| Formula | Symmetry | Case | Method | Result |
|---|---|---|---|---|
| Ag4S6SeTeTl4 | P1 | +1.2% uniaxial strain along [001] | PBEsol | distance from selenium to the furthest atom in its first coordination sphere 2.678 Å; mean ε_trans -0.450 % |
| GePdS2Se | C2/m | +1.5% biaxial strain in the (010) plane | r²SCAN+rVV10 | distance from selenium to the furthest atom in its first coordination sphere 2.441 Å; out-of-plane strain normal to (010) -0.305 % |
| Bi2PbSe2Te2 | P2/m | +3% uniaxial strain along [100] | r²SCAN+rVV10 | distance from selenium to the furthest atom in its first coordination sphere 3.263 Å; mean ε_trans -0.976 % |
| AuKPSe3 | C2/m | -1.2% uniaxial strain along [100] | HSE06 | distance from selenium to the furthest atom in its first coordination sphere 2.420 Å; mean ε_trans 0.321 % |
| GeSe2 | Fdd2 | +1.2% biaxial strain in the (100) plane | r2SCAN | distance from selenium to the furthest atom in its first coordination sphere 2.384 Å; out-of-plane strain normal to (100) -0.700 % |
| Hf3PtSe8 | P1 | -2% biaxial strain in the (001) plane | HSE06+D3 | distance from selenium to the furthest atom in its first coordination sphere 2.714 Å; out-of-plane strain normal to (001) 1.265 % |
| Pb4SSe4Sr | Immm | -3% biaxial strain in the (100) plane | HSE06 | distance from selenium to the furthest atom in its first coordination sphere 3.087 Å; out-of-plane strain normal to (100) 2.292 % |
| Cd4Hg2SSeTe4 | C222 | +0.5% biaxial strain in the (001) plane | HSE06 | distance from selenium to the furthest atom in its first coordination sphere 2.709 Å; out-of-plane strain normal to (001) -0.662 % |
| Pb2SSe7Sn6 | Cm | -2% biaxial strain in the (010) plane | r²SCAN+rVV10 | distance from selenium to the furthest atom in its first coordination sphere 3.143 Å; out-of-plane strain normal to (010) 1.391 % |
| C26H18Se2 | P-1 | - | r²SCAN+D3(BJ) | distance from selenium to the furthest atom in its first coordination sphere 1.937 Å |
| PtS2Se2Ta | P2/m | at 4 GPa | r²SCAN+D3(BJ) | distance from selenium to the furthest atom in its first coordination sphere 2.580 Å; ΔV/V0 -7.934 % |
| alpha-GeSe | - | +1.5% uniaxial strain along [010] | r²SCAN+rVV10 | distance from selenium to the furthest atom in its first coordination sphere 2.575 Å; mean ε_trans -0.693 % |
| Ge2Mg2Se3Te3 | Cm | -2% biaxial strain in the (001) plane | r²SCAN+rVV10 | distance from selenium to the furthest atom in its first coordination sphere 3.503 Å; out-of-plane strain normal to (001) 3.085 % |
| C4H8N2O2Se | P-1 | - | HSE06+D3 | distance from selenium to the furthest atom in its first coordination sphere 1.931 Å |
| PSe5Zr4 | C2/m | +2.4% biaxial strain in the (001) plane | r2SCAN | distance from selenium to the furthest atom in its first coordination sphere 2.864 Å; out-of-plane strain normal to (001) -1.382 % |
| C4H9NO4Se | Pc | at 3 GPa | r²SCAN+D3(BJ) | distance from selenium to the furthest atom in its first coordination sphere 1.932 Å; ΔV/V0 -11.75 % |
| Co8P8Se3Te5 | P1 | -1% biaxial strain in the (001) plane | HSE06 | distance from selenium to the furthest atom in its first coordination sphere 2.541 Å |
| Sb3ScSe4Te2 | Cm | -3% uniaxial strain along [010] | HSE06+D3 | distance from selenium to the furthest atom in its first coordination sphere 3.294 Å |
| TiSe3 | Cmcm | +2.4% biaxial strain in the (010) plane | r²SCAN+D3(BJ) | distance from selenium to the furthest atom in its first coordination sphere 3.119 Å; out-of-plane strain normal to (010) -1.025 % |
| K2SeSnTe | P21/m | +0.75% uniaxial strain along [010] | HSE06 | distance from selenium to the furthest atom in its first coordination sphere 2.580 Å; mean ε_trans -0.157 % |
| SSe2TeZn4 | Cm | +1.2% uniaxial strain along [010] | r2SCAN | distance from selenium to the furthest atom in its first coordination sphere 2.509 Å; mean ε_trans -0.341 % |
| MgSSeZn | P2/m | at 9 GPa | r2SCAN | distance from selenium to the furthest atom in its first coordination sphere 2.605 Å; ΔV/V0 -8.886 % |
| TiSn2S2Te2Se2 | C2/m | -1% biaxial strain in the (100) plane | r²SCAN+D3(BJ) | distance from selenium to the furthest atom in its first coordination sphere 2.712 Å; out-of-plane strain normal to (100) 1.102 % |
| Mg8SeTe7 | Fmm2 | -1.5% biaxial strain in the (100) plane | HSE06 | distance from selenium to the furthest atom in its first coordination sphere 2.605 Å; out-of-plane strain normal to (100) 1.405 % |